[HSE06] Sr₂TiO₃F₂(100) slab (P4/nmm), 3.8 Å film: calculated min. direct gap = 5.519 eV
[HSE06] Sc4GeO8 (C2/m), (110) surface, 8.9 Å film: calculated min. direct gap = 5.037 eV
[HSE12+SOC] HgPF₆Br (P1), free-standing 2D crystal, 1 layer: calculated min. direct gap = 4.188 eV
[HSE06] CdZn4S2Se3 (R3m), (11-20) surface, 6.0 Å film: calculated min. direct gap = 2.939 eV
[HSEsol] BaSrAgBi(110) slab (F4̄3m), 5.7 Å film (remark: doubtful): calculated min. direct gap = 0.836 eV
[HSE06] Pb₆S₅Te(100) slab (C2/m), 10.4 Å film: calculated min. direct gap = 1.408 eV
[HSE06] HfTiS₄(100) slab (P2₁), 11.6 Å film: calculated min. direct gap = 1.349 eV
[HISS] NiS₂ (P2₁/c), free-standing 2D crystal, 2 layers: calculated min. direct gap = 2.757 eV
[HSE06] YInGaN₃, (100) surface slab, about 11 Å thick (on the ordered crystal's own axes), with P for the outermost N: calculated min. direct gap = 1.267 eV
[HISS] alpha-AgVO₃ (C2/c): calculated min. direct gap = 3.877 eV
[PBEsol+D3(BJ)] InAlS₃ (C2/m), free-standing 2D crystal, 2 layers: calculated min. direct gap = 1.820 eV
[HSE06+D3(BJ)] UB₂O₆ (C2/c): calculated min. direct gap = 4.786 eV